Relaxed structures from a DFT study of these cases:
- an O vacancy with added N near the interface of amorphous Hf0.5Zr0.5O2 on amorphous SiO2
- an O vacancy near the interface of amorphous Hf0.5Zr0.5O2 on amorphous SiO2

They can include metastable forms and reference structures, such as a clean host or a free molecule. Learned potentials proposed many of the starting structures, and made any amorphous part.

A periodic cell (Hf20NO149Si35Zr20, charge +4, net moment 1 μB), relaxed in r2SCAN:
225
Lattice="11 0 0 0 11 0 0 0 24.4819" pbc="T T T"
Si 7.908 2.317 0.107
O 6.961 3.655 0.089
Zr 3.172 10.766 0.159
O 0.567 8.617 0.348
O 1.134 3.237 0.578
O 6.942 1.202 0.889
Hf 4.211 7.52 0.935
O 9.256 2.731 0.97
Zr 10.498 4.637 0.963
Hf 10.685 10.235 1.139
O 8.64 5.747 1.224
O 6.132 7.978 1.212
O 1.474 0.224 1.267
O 8.944 8.655 1.347
Zr 7.18 10.014 1.432
O 9.022 0.122 1.946
O 3.824 0.806 1.879
Zr 2.104 2.068 2.107
O 3.142 9.077 2.061
O 0.513 5.916 2.259
Hf 5.614 1.874 2.523
O 4.112 3.269 2.528
O 3.341 6.562 2.558
O 7.32 2.942 2.868
Hf 7.761 4.92 2.876
O 0.216 9.113 2.885
O 5.691 10.685 2.852
O 0.229 1.597 3.031
Hf 9.259 1.889 3.003
O 9.7 4.114 3.086
Hf 1.702 7.727 3.267
O 7.541 9.206 3.325
Zr 9.342 8.305 3.384
O 5.859 5.453 3.474
Zr 3.628 10.411 3.532
O 1.621 3.556 3.678
Zr 3.877 4.92 3.74
O 8.259 6.604 3.992
O 2.62 1.078 4.063
Zr 0.255 5.075 4.126
O 8.224 0.636 4.346
O 5.577 1.537 4.507
O 10.967 7.2 4.455
O 2.744 8.705 4.672
O 2.129 5.831 4.807
Zr 6.617 10.253 4.774
Hf 1.142 2.033 5.119
O 10.025 2.445 5.169
O 7.468 4.431 5.281
Zr 6.584 6.319 5.363
O 6.042 8.295 5.396
O 9.238 9 5.369
O 4.566 10.342 5.361
O 3.767 3.641 5.473
O 0.247 0.208 5.619
O 4.531 6.201 5.651
O 10.17 5.293 5.822
Zr 9.212 0.421 6.083
Hf 4.452 1.784 6.085
Zr 9.965 7.369 6.3
Hf 4.169 8.377 6.269
Zr 8.927 3.731 6.358
O 2.446 1.212 6.678
O 1.265 3.474 6.689
Hf 2.783 5.147 6.695
O 7.293 10.698 6.67
O 8.038 6.674 6.97
O 8.483 1.915 7.22
O 0.492 8.364 7.154
Zr 0.948 10.438 7.299
O 5.94 2.699 7.351
O 4.846 0.524 7.684
O 3.355 6.935 7.696
O 2.73 9.559 7.656
O 1.135 5.844 7.842
O 9.856 10.447 7.836
O 5.13 8.763 8.03
Zr 6.81 0.897 8.216
O 3.547 3.861 8.165
O 9.312 4.463 8.233
Zr 2.075 2.372 8.421
O 5.812 5.789 8.418
Hf 1.74 7.749 8.703
O 0.702 0.879 8.761
Hf 7.861 6.089 8.927
Hf 5.471 3.822 8.956
Zr 10.946 4.995 9.233
Hf 4.111 10.362 9.181
O 9.796 6.811 9.258
Hf 4.969 7.397 9.467
O 3.269 1.28 9.617
O 8.317 1.086 9.665
O 6.146 10.445 9.662
O 7.338 4.298 9.834
O 0.486 9.206 9.751
Zr 10.098 10.954 9.804
O 6.991 7.616 9.882
O 3.24 8.495 9.874
O 1.253 3.508 9.951
O 5.724 2.267 10.208
O 1.092 6.51 10.364
O 3.761 5.923 10.624
N 4.308 4.688 10.731
Hf 8.356 2.781 10.797
O 9.134 9.428 10.852
O 9.956 4.052 10.952
Zr 10.432 7.814 10.965
O 10.242 1.438 11.242
Zr 7.097 9.427 11.155
O 5.149 8.427 11.432
O 4.074 10.733 11.398
Hf 4.168 1.793 11.53
O 3.576 3.984 11.586
Hf 0.46 2.883 11.764
O 8.93 6.744 11.807
Hf 2.139 5.953 12.172
O 7.239 0.012 12.282
O 2.235 1.81 12.414
Si 4.236 9.429 12.369
O 7.727 2.57 12.581
O 0.627 7.294 12.672
O 0.993 4.535 12.948
O 2.789 9.053 12.985
O 5.335 1.668 13.063
O 7.265 8.225 13.091
Si 6.913 1.306 13.218
Si 8.369 7.009 13.287
O 3.416 6.415 13.518
O 5.227 9.742 13.624
O 0.395 2.486 13.939
Si 1.704 1.492 13.977
O 7.679 5.781 14.041
O 1.31 10.936 14.048
O 9.555 7.66 14.184
Si 0.119 7.287 14.278
Si 6.277 8.744 14.349
Si 2.051 9.532 14.387
O 9.539 4.092 14.503
Si 0.163 4.206 14.648
O 7.395 1.032 14.721
O 4.958 4.77 14.84
Si 4.366 6.279 14.82
O 5.525 7.423 14.839
O 0.43 5.857 14.889
O 0.948 8.492 14.913
O 2.805 1.887 15.044
Si 8.297 4.842 15.235
O 7.29 9.482 15.343
O 3.159 9.656 15.518
Si 7.824 10.956 15.839
O 7.149 3.889 15.859
O 0.593 3.769 16.144
Si 5.549 3.946 16.13
O 9.407 0.048 16.172
O 3.524 6.485 16.18
O 4.984 2.439 16.272
O 8.838 5.796 16.42
Si 3.479 1.933 16.541
O 0.524 1.3 17.089
Si 3.515 9.952 17.065
O 5.08 9.695 17.241
O 7.126 0.245 17.256
O 3.334 0.53 17.295
Si 1.008 2.844 17.399
Si 10.115 0.608 17.533
O 2.619 2.948 17.454
O 5.007 4.721 17.46
Si 4.221 6.139 17.612
O 5.388 7.199 17.907
Si 8.976 5.783 18.031
O 2.672 9.015 18.053
Si 6.266 10.243 18.168
O 9.272 1.762 18.309
O 10.287 6.627 18.449
O 8.957 4.283 18.577
O 10.262 10.423 18.626
O 3.092 6.406 18.737
O 7.094 8.953 18.689
O 0.35 3.28 18.813
O 7.734 6.436 18.776
Si 6.553 7.457 18.978
Si 9.775 3.048 19.159
Si 2.641 7.904 19.235
O 5.819 0.067 19.48
O 1.159 7.84 19.794
Si 10.663 7.284 19.872
Si 9.758 10.15 20.145
O 9.745 8.546 20.331
O 3.635 8.394 20.433
O 5.986 7.21 20.475
O 8.292 10.737 20.494
Si 6.834 0.404 20.687
O 7.002 1.999 20.82
O 9.495 2.858 20.753
O 10.492 6.143 21.033
O 10.8 10.89 21.168
Si 4.665 7.531 21.336
Si 8.151 2.774 21.644
O 3.861 6.224 21.848
O 6.137 10.855 22.046
O 7.614 4.239 22.066
Si 0.32 0.313 22.619
Si 10.646 6.533 22.591
O 1.024 7.45 22.59
O 5.216 8.409 22.605
O 0.886 1.849 22.68
O 2.46 4.097 22.893
O 5.054 4.134 22.869
Si 3.756 5.095 23.006
O 1.622 10.252 22.985
O 8.354 1.97 23.071
O 9.375 7.347 23.143
Si 5.987 9.717 23.139
Si 6.558 4.563 23.249
Si 1.497 8.635 23.54
Si 1.861 2.774 23.596
O 10.778 5.279 23.64
O 6.654 6.106 23.645
O 10.316 0.013 23.828
O 7.404 9.336 23.858
O 3.045 8.613 24.052
O 3 1.76 24.178
O 3.793 5.881 24.427
Hf 7.952 7.344 24.448
O 5.164 10.285 24.453

A periodic cell (Hf20NO149Si35Zr20, charge +2, net moment 1 μB), relaxed in r2SCAN:
225
Lattice="11 0 0 0 11 0 0 0 24.4819" pbc="T T T"
O 7.007 3.73 0.061
Hf 7.991 7.381 0.063
Si 7.954 2.407 0.15
Zr 3.238 10.789 0.204
O 0.662 8.707 0.396
O 1.142 3.295 0.525
O 6.999 1.299 0.936
Hf 4.285 7.622 0.884
O 9.28 2.827 1.029
Zr 10.595 4.703 1.116
O 6.207 8.018 1.184
Hf 10.75 10.323 1.203
O 1.546 0.278 1.257
O 9.023 8.762 1.328
Zr 7.254 10.118 1.45
O 8.671 5.923 1.459
O 3.958 0.889 1.846
O 3.301 9.236 1.948
O 9.057 0.19 1.967
Zr 2.224 2.155 2.018
O 0.641 5.954 2.284
O 4.226 3.375 2.456
O 3.438 6.724 2.496
Hf 5.681 1.963 2.648
O 0.229 9.142 2.903
O 5.819 10.804 2.916
O 0.229 1.672 2.957
Hf 9.262 1.966 3.042
O 7.377 3.056 2.96
Hf 7.859 5.041 3.149
O 9.8 4.2 3.186
Hf 1.702 7.72 3.256
Zr 9.36 8.285 3.339
O 7.543 9.145 3.271
O 1.72 3.625 3.413
Zr 3.705 10.485 3.518
Zr 3.955 5.046 3.626
O 5.938 5.529 3.627
O 2.567 1.069 3.904
O 8.194 0.663 4.338
Zr 0.387 5.062 4.321
O 8.362 6.678 4.301
O 10.971 7.184 4.426
O 5.407 1.69 4.616
O 2.702 8.818 4.613
O 2.207 6.028 4.659
Zr 6.699 10.141 4.814
Hf 1.141 2.076 4.922
O 10.01 2.419 5.152
O 9.291 9.145 5.264
O 4.694 10.203 5.254
O 3.94 3.914 5.365
O 7.587 4.449 5.404
O 6.177 8.223 5.5
O 0.315 0.249 5.565
O 4.461 6.367 5.635
Zr 6.529 6.258 5.713
O 1.291 3.89 5.875
Zr 9.26 0.411 6.023
O 10.183 5.352 6.003
Zr 9.87 7.395 6.215
Hf 4.182 8.412 6.226
Hf 4.529 2.196 6.305
Zr 9.019 3.697 6.504
O 2.488 1.568 6.558
Hf 2.802 5.198 6.588
O 7.342 10.694 6.697
O 8.111 6.873 7.062
Zr 0.961 10.186 7.087
O 8.52 1.859 7.217
O 0.53 8.142 7.165
O 2.839 9.649 7.465
O 4.881 0.6 7.614
O 6.047 2.852 7.559
O 3.304 6.963 7.671
O 9.92 10.343 7.736
O 3.511 3.696 7.948
O 1.261 5.582 8.021
O 5.976 5.778 7.99
O 5.132 8.779 7.995
Zr 6.852 0.953 8.193
O 0.173 3.004 8.292
Zr 1.98 2.199 8.43
O 9 4.417 8.413
O 1.014 0.395 8.694
Hf 1.68 7.504 8.784
Hf 7.871 6.147 8.952
Hf 4.102 10.345 9.044
Hf 5.266 4.111 9.125
Zr 10.891 4.693 9.253
O 9.875 6.652 9.306
Hf 4.883 7.333 9.434
O 3.348 1.293 9.627
O 6.131 10.524 9.646
O 8.377 1.182 9.731
Zr 10.203 10.762 9.723
O 6.919 7.634 9.849
O 3.19 8.465 9.791
O 0.451 8.961 9.805
O 7.082 4.63 10.091
O 4.25 5.564 10.107
O 5.742 2.497 10.331
O 1.622 3.431 10.498
O 1.14 6.302 10.477
Hf 8.025 2.928 10.697
O 9.104 9.296 10.776
O 9.937 3.693 10.974
Zr 10.417 7.652 10.995
Zr 7.069 9.406 11.054
O 10.822 0.916 11.189
N 2.814 3.799 11.182
O 5.114 8.397 11.361
O 3.994 10.694 11.378
Hf 4.105 1.762 11.493
O 8.862 6.587 11.81
Hf 0.285 2.547 12.049
Hf 2.075 5.642 12.22
Si 4.195 9.372 12.294
O 7.224 10.905 12.305
O 2.286 1.793 12.536
O 7.828 2.446 12.547
O 0.565 7.077 12.741
O 5.358 1.656 13.008
O 7.207 8.146 13.037
O 2.808 8.839 12.955
Si 6.918 1.239 13.175
O 0.929 4.38 13.335
Si 8.308 6.943 13.265
O 3.446 6.164 13.463
O 5.161 9.685 13.581
O 0.257 1.966 13.957
Si 1.774 1.415 14.064
O 7.685 5.724 14.104
O 9.48 7.674 14.134
O 1.789 10.849 14.248
Si 0.045 7.338 14.286
Si 6.22 8.681 14.275
Si 2.211 9.332 14.404
O 7.366 0.988 14.706
O 9.589 4.105 14.712
Si 4.389 6.146 14.783
O 5.494 7.335 14.757
O 0.867 8.575 14.84
Si 0.168 4.453 14.859
O 5.024 4.655 14.873
O 2.769 2.131 15.082
O 0.343 6.04 15.163
Si 8.281 4.844 15.344
O 7.196 9.425 15.311
O 3.292 9.153 15.566
Si 7.75 10.892 15.815
O 7.181 3.833 15.961
O 0.738 3.752 16.171
Si 5.574 3.85 16.188
O 3.574 6.356 16.166
O 9.325 10.962 16.206
O 5.007 2.343 16.337
Si 3.475 1.876 16.523
O 8.746 5.861 16.516
O 3.264 0.36 16.97
Si 3.495 9.78 17.041
O 0.457 1.27 17.053
O 7.02 0.196 17.215
Si 1.029 2.761 17.425
Si 10.066 0.562 17.53
O 4.999 4.615 17.509
O 5.014 9.586 17.453
O 2.635 2.748 17.597
Si 4.309 6.087 17.597
O 5.572 7.064 17.799
Si 8.992 5.772 18.115
O 2.564 9.001 18.089
Si 6.262 10.209 18.223
O 9.232 1.716 18.323
O 10.344 6.551 18.52
O 8.958 4.236 18.55
O 10.279 10.407 18.641
O 3.23 6.445 18.741
O 7.135 8.929 18.699
O 0.337 3.221 18.809
O 7.832 6.438 18.97
Si 6.602 7.427 18.983
Si 9.762 3.002 19.161
Si 2.668 7.892 19.267
O 5.875 0.073 19.522
Si 10.7 7.228 19.949
O 1.22 7.702 19.867
Si 9.806 10.139 20.175
O 9.822 8.536 20.348
O 5.934 7.21 20.431
O 3.651 8.461 20.438
O 8.331 10.706 20.517
Si 6.894 0.412 20.725
O 7.068 2.004 20.84
O 9.528 2.856 20.759
O 10.485 6.132 21.136
O 10.832 10.909 21.183
Si 4.67 7.584 21.348
Si 8.196 2.801 21.679
O 3.844 6.293 21.852
O 7.649 4.275 22.034
O 6.184 10.893 22.077
Si 0.365 0.348 22.637
O 0.94 1.884 22.64
O 1.016 7.505 22.629
O 5.292 8.444 22.587
Si 10.636 6.589 22.688
O 5.103 4.221 22.825
O 2.503 4.14 22.87
Si 3.787 5.151 23.01
O 1.664 10.297 22.969
O 8.412 2.03 23.112
Si 6.609 4.629 23.231
O 9.38 7.445 23.179
Si 6.06 9.743 23.166
Si 1.886 2.822 23.579
O 6.739 6.166 23.621
Si 1.534 8.697 23.551
O 10.756 5.371 23.764
O 10.374 0.065 23.855
O 7.476 9.388 23.873
O 3.103 8.658 23.982
O 3.02 1.83 24.207
O 3.847 5.933 24.422
O 5.232 10.301 24.466

A periodic cell (Hf20NO149Si35Zr20, charge +3), relaxed in r2SCAN:
225
Lattice="11 0 0 0 11 0 0 0 24.4819" pbc="T T T"
O 5.2 10.303 -0.001
Zr 3.248 10.94 0.009
Si 7.781 2.374 0.118
O 6.91 3.789 0.134
O 0.437 8.831 0.337
O 1.162 3.237 0.514
O 6.81 1.294 0.903
O 9.143 2.787 0.939
Zr 10.506 4.608 0.886
Hf 4.145 7.597 0.961
O 1.612 0.223 1.139
O 8.681 5.788 1.051
O 6.071 8.006 1.201
O 8.848 8.656 1.346
Hf 10.698 10.486 1.262
Zr 7.101 10.019 1.455
O 3.828 0.845 1.846
O 8.845 0.128 1.931
Zr 2.036 2.029 2.107
O 0.466 5.865 2.19
O 3.106 9.027 2.209
O 4.024 3.288 2.538
O 0.032 1.383 2.571
Hf 5.535 1.902 2.625
Hf 7.706 4.933 2.588
O 3.279 6.553 2.552
O 7.25 2.978 2.912
O 0.165 9.145 2.888
O 5.683 10.748 2.926
Hf 9.16 1.899 2.991
O 9.588 4.126 3.003
Hf 1.687 7.752 3.333
Zr 9.306 8.277 3.322
O 7.474 9.15 3.346
O 5.867 5.408 3.418
O 1.367 3.417 3.633
Zr 3.601 10.428 3.564
Zr 3.871 4.966 3.717
O 8.218 6.487 3.859
O 2.399 0.99 3.951
Zr 0.148 5.045 4.046
O 8.163 0.642 4.365
O 10.894 7.173 4.388
O 5.369 1.613 4.62
O 2.039 5.781 4.767
O 2.642 8.68 4.785
Zr 6.602 10.171 4.836
O 10.076 2.426 5.032
Hf 1.228 2.091 5.24
O 3.508 3.614 5.334
Zr 6.612 6.245 5.29
O 9.268 9.01 5.314
O 4.583 10.172 5.311
O 6.088 8.211 5.5
O 0.334 0.253 5.616
O 7.312 4.381 5.62
O 4.51 6.122 5.567
O 10.135 5.269 5.777
Zr 9.281 0.324 6.02
Hf 4.527 2.072 6.336
Zr 9.99 7.363 6.272
Hf 4.192 8.321 6.301
Zr 8.944 3.663 6.359
O 2.581 1.263 6.685
Hf 2.716 5.128 6.656
O 7.373 10.623 6.694
O 1.172 3.418 6.849
O 8.099 6.769 6.915
O 8.624 1.819 7.188
O 0.545 8.3 7.152
Zr 1.018 10.366 7.252
O 6.123 2.688 7.517
O 3.32 6.889 7.634
O 4.951 0.499 7.659
O 2.797 9.548 7.671
O 9.962 10.405 7.793
O 3.687 3.685 7.885
O 1.117 5.783 7.855
O 5.137 8.71 8.09
Zr 6.937 0.855 8.216
O 9.281 4.455 8.184
O 5.802 5.809 8.383
Zr 2.114 2.325 8.501
Hf 1.756 7.678 8.745
O 0.878 0.739 8.768
Hf 7.861 6.138 8.848
Hf 5.474 3.898 9.077
Zr 10.915 4.91 9.232
Hf 4.2 10.347 9.166
O 9.798 6.731 9.299
O 3.474 1.387 9.634
Hf 4.967 7.343 9.558
O 8.458 1.116 9.71
O 6.235 10.452 9.664
O 0.511 9.092 9.771
Zr 10.204 10.856 9.832
O 7.359 4.444 9.871
O 7.009 7.602 9.905
O 3.253 8.467 9.883
O 1.287 3.473 9.985
O 5.948 2.353 10.363
O 1.064 6.409 10.368
O 3.652 5.867 10.462
N 4.338 4.621 10.673
Hf 8.097 2.803 10.788
O 9.163 9.351 10.842
O 9.912 3.777 10.875
Zr 10.47 7.722 11.012
Zr 7.15 9.405 11.164
O 10.672 1.04 11.344
O 5.181 8.434 11.443
O 4.131 10.758 11.383
Hf 4.2 1.861 11.591
O 3.583 3.985 11.684
Hf 0.438 2.76 11.778
O 8.967 6.66 11.848
Hf 2.232 5.78 12.107
O 7.292 10.993 12.298
Si 4.272 9.46 12.364
O 2.304 1.782 12.481
O 7.817 2.531 12.663
O 0.709 7.202 12.664
O 0.99 4.451 12.962
O 2.827 9.088 12.973
O 5.39 1.655 13.102
O 7.323 8.209 13.109
Si 6.964 1.274 13.253
Si 8.42 6.984 13.317
O 3.435 6.412 13.477
O 5.277 9.742 13.621
Si 1.714 1.455 14.007
O 0.384 2.419 13.958
O 7.703 5.785 14.092
O 1.309 10.906 14.099
O 9.637 7.632 14.174
Si 0.204 7.225 14.254
Si 6.31 8.727 14.346
Si 2.085 9.513 14.379
O 9.554 4.068 14.526
Si 0.187 4.161 14.634
O 7.419 0.99 14.762
O 4.968 4.765 14.837
Si 4.37 6.274 14.783
O 5.537 7.413 14.821
O 0.466 5.805 14.906
O 1.029 8.428 14.905
O 2.79 1.88 15.093
Si 8.323 4.825 15.262
O 7.309 9.444 15.377
O 3.207 9.679 15.496
O 7.156 3.893 15.891
Si 7.843 10.917 15.875
O 0.597 3.718 16.148
Si 5.552 3.956 16.135
O 3.533 6.495 16.148
O 9.422 0.02 16.223
O 4.985 2.451 16.295
O 8.874 5.779 16.445
Si 3.482 1.941 16.571
Si 3.529 9.962 17.046
O 0.532 1.279 17.155
O 5.086 9.684 17.248
O 7.137 0.232 17.284
O 3.361 0.533 17.32
Si 1.008 2.832 17.426
O 2.62 2.942 17.501
O 4.995 4.739 17.457
Si 10.11 0.609 17.58
Si 4.202 6.153 17.591
O 5.362 7.209 17.934
O 2.648 9.023 17.997
Si 8.982 5.8 18.053
Si 6.257 10.239 18.183
O 9.264 1.781 18.331
O 10.27 6.681 18.469
O 8.973 4.312 18.63
O 3.05 6.426 18.698
O 7.09 8.955 18.709
O 10.232 10.441 18.691
O 0.347 3.28 18.841
O 7.712 6.434 18.768
Si 6.541 7.461 18.988
Si 9.771 3.059 19.193
Si 2.631 7.933 19.192
O 5.781 0.07 19.483
O 1.159 7.919 19.785
Si 10.673 7.339 19.882
Si 9.707 10.177 20.203
O 3.658 8.44 20.354
O 9.732 8.571 20.38
O 5.997 7.238 20.498
O 8.225 10.741 20.527
Si 6.781 0.446 20.689
O 6.959 2.044 20.774
O 9.453 2.873 20.785
O 10.581 6.185 21.033
O 10.7 10.948 21.24
Si 4.652 7.596 21.309
Si 8.081 2.814 21.642
O 3.831 6.303 21.815
O 7.566 4.287 22.067
O 6.068 10.944 22.061
O 0.883 1.944 22.605
Si 10.71 6.588 22.59
O 5.154 8.504 22.572
Si 0.289 0.417 22.651
O 1.054 7.542 22.659
O 2.426 4.208 22.836
O 5.02 4.225 22.87
O 1.597 10.353 22.947
Si 3.722 5.192 22.987
O 8.193 2.011 23.076
O 9.407 7.384 23.085
Si 5.978 9.769 23.129
Si 6.521 4.661 23.247
Si 1.877 2.852 23.514
O 10.828 5.309 23.597
O 6.629 6.209 23.597
Si 1.438 8.78 23.599
O 7.4 9.385 23.811
O 10.336 0.227 23.919
O 3.088 1.854 23.96
O 2.989 8.753 24.126
O 3.746 5.982 24.401
Hf 7.984 7.428 24.366

A periodic cell (Hf20NO149Si35Zr20, charge +4, net moment 1 μB), relaxed in r2SCAN:
225
Lattice="11 0 0 0 11 0 0 0 24.4819" pbc="T T T"
Hf 8.012 7.318 0.046
Si 8.013 2.312 0.159
O 7.028 3.623 0.171
Zr 3.216 10.732 0.169
O 0.646 8.613 0.368
O 1.177 3.258 0.524
Hf 4.322 7.591 0.804
O 7.053 1.175 0.917
O 9.348 2.737 1.021
Zr 10.642 4.68 1.066
O 6.243 8.007 1.234
Hf 10.77 10.232 1.176
O 1.551 0.22 1.31
O 8.74 5.75 1.289
O 9.023 8.652 1.387
Zr 7.277 10.01 1.462
O 3.954 0.825 1.825
O 3.293 9.158 1.932
O 9.131 0.123 2.015
Zr 2.257 2.132 1.997
O 0.623 5.985 2.309
O 4.266 3.29 2.38
O 3.474 6.644 2.429
Hf 5.73 1.878 2.516
O 7.444 2.924 2.906
Hf 7.881 4.907 2.936
O 0.28 9.082 2.91
O 5.808 10.716 2.88
O 0.329 1.694 3.016
Hf 9.336 1.899 3.05
O 9.835 4.154 3.168
Hf 1.757 7.657 3.178
O 1.816 3.664 3.381
O 5.955 5.423 3.448
Zr 9.42 8.31 3.44
O 7.636 9.223 3.359
Zr 3.936 4.948 3.54
Zr 3.737 10.443 3.48
O 2.766 1.141 4.036
O 8.317 6.619 4.049
Zr 0.374 5.075 4.315
O 8.317 0.636 4.408
O 5.639 1.59 4.522
O 10.997 7.179 4.543
O 2.847 8.741 4.536
O 2.248 6.014 4.622
Zr 6.722 10.242 4.833
Hf 1.183 2.103 4.917
O 10.046 2.416 5.232
O 3.923 3.769 5.318
O 7.564 4.404 5.287
O 4.669 10.321 5.334
Zr 6.64 6.283 5.362
O 6.158 8.269 5.367
O 9.299 9.044 5.446
O 0.377 0.205 5.476
O 4.571 6.261 5.571
O 1.297 3.913 5.864
Hf 4.499 1.98 6.039
O 10.148 5.314 5.987
Zr 9.345 0.422 6.112
Hf 4.212 8.329 6.083
Zr 9.97 7.369 6.368
Zr 8.953 3.716 6.467
Hf 2.842 5.183 6.527
O 2.394 1.51 6.647
O 7.433 10.638 6.741
O 8.024 6.634 7.009
Zr 1.268 10.527 7.104
O 0.493 8.441 7.193
O 8.501 1.87 7.263
O 6.015 2.789 7.291
O 2.891 9.41 7.361
O 3.408 6.906 7.656
O 4.73 0.759 7.803
O 3.55 3.825 7.93
O 1.224 5.758 7.908
O 5.209 8.799 7.906
O 10.465 10.933 7.924
Zr 6.886 0.901 8.278
O 5.765 5.685 8.377
O 9.105 4.297 8.486
Zr 2.329 2.289 8.626
O 0.57 3.025 8.582
Hf 1.699 7.659 8.659
Hf 5.413 3.702 8.948
O 2.174 0.293 8.963
Hf 7.873 6.028 8.966
Hf 4.039 10.258 8.966
O 9.84 6.702 9.206
Hf 5.002 7.399 9.219
Zr 0.074 4.789 9.353
O 6.102 10.434 9.639
O 8.605 0.981 9.7
O 6.996 7.654 9.735
O 3.251 8.417 9.735
O 0.484 9.073 9.835
O 6.383 2.185 9.853
Zr 10.327 10.863 9.935
O 3.849 2.589 10.117
O 7.083 4.524 10.123
O 1.122 6.547 10.418
Hf 8.267 2.879 10.487
O 9.139 9.384 10.843
O 3.973 5.64 10.932
Zr 10.368 7.711 10.91
O 0.218 1.229 10.985
O 9.968 3.904 10.99
O 1.522 4.139 11.016
Zr 7.089 9.378 11.051
N 4.565 4.669 11.175
O 5.107 8.342 11.272
O 3.875 10.667 11.267
Hf 4.098 1.593 11.798
O 8.794 6.691 11.779
Hf 0.313 2.838 12.108
Si 4.124 9.281 12.168
O 7.201 10.92 12.246
Hf 1.773 5.737 12.298
O 8.152 2.368 12.364
O 2.418 2.142 12.662
O 0.364 7.126 12.758
O 5.617 1.905 12.915
O 2.756 8.736 12.861
O 7.089 8.157 12.999
Si 7.141 1.309 13.072
Si 8.221 6.982 13.248
O 5.055 9.718 13.449
O 0.77 4.477 13.55
O 3.244 6.102 13.527
O 0.235 1.879 13.879
O 2.102 10.94 13.931
Si 1.767 1.492 14.079
O 7.619 5.741 14.07
O 9.324 7.763 14.163
Si 6.094 8.722 14.223
Si 10.895 7.507 14.315
Si 2.186 9.388 14.283
O 7.512 1.05 14.611
O 0.716 8.834 14.638
O 5.325 7.386 14.677
Si 4.243 6.161 14.808
O 9.529 4.214 14.898
O 4.912 4.685 14.897
Si 0.074 4.66 15.065
O 2.628 2.171 15.218
O 7.088 9.508 15.206
O 0.242 6.272 15.272
Si 8.149 4.918 15.389
O 3.134 9.152 15.542
Si 7.742 10.928 15.745
O 7.072 3.853 15.941
Si 5.471 3.867 16.206
O 3.503 6.399 16.227
O 9.301 10.916 16.2
O 0.713 3.92 16.314
O 4.905 2.357 16.369
Si 3.384 1.882 16.628
O 8.508 5.977 16.558
O 3.177 0.343 16.997
O 0.367 1.356 17.021
Si 3.455 9.767 17.015
O 6.964 0.274 17.106
O 5.016 9.613 17.272
Si 10.011 0.584 17.515
Si 0.954 2.816 17.494
O 4.93 4.632 17.536
Si 4.26 6.108 17.646
O 2.554 2.74 17.717
O 5.524 7.087 17.826
Si 8.862 5.801 18.134
O 2.642 8.985 18.145
Si 6.237 10.239 18.095
O 9.128 1.717 18.284
O 8.847 4.243 18.491
O 10.248 6.545 18.482
O 7.146 8.968 18.537
O 10.271 10.447 18.637
O 3.215 6.441 18.826
O 0.218 3.223 18.868
Si 6.577 7.511 18.968
Si 9.629 3.006 19.136
O 7.758 6.46 19.072
Si 2.634 7.885 19.335
O 5.832 0.049 19.428
O 1.134 7.729 19.797
Si 10.629 7.225 19.902
Si 9.757 10.133 20.148
O 9.746 8.527 20.31
O 5.92 7.473 20.433
O 8.281 10.709 20.47
O 3.514 8.408 20.61
Si 6.811 0.334 20.681
O 9.366 2.842 20.724
O 6.919 1.921 20.927
O 10.458 6.11 21.083
O 10.769 10.87 21.196
Si 4.645 7.549 21.397
Si 8.082 2.738 21.692
O 3.973 6.135 21.788
O 6.097 10.673 21.975
O 7.557 4.205 22.116
Si 0.317 0.312 22.634
O 0.893 1.845 22.646
Si 10.651 6.533 22.634
O 1.012 7.475 22.567
O 5.258 8.273 22.748
O 2.485 4.077 22.829
O 5.061 4.087 23.008
Si 3.776 5.073 23.002
O 1.622 10.266 22.975
O 8.402 1.964 23.107
O 9.379 7.355 23.162
Si 6.044 9.637 23.173
Si 6.566 4.532 23.356
Si 1.513 8.65 23.513
Si 1.876 2.769 23.552
O 10.835 5.324 23.717
O 6.679 6.068 23.769
O 10.348 0.021 23.873
O 7.48 9.326 23.87
O 3.073 8.64 23.963
O 2.998 1.765 24.192
O 3.755 5.932 24.37
O 5.214 10.239 24.456
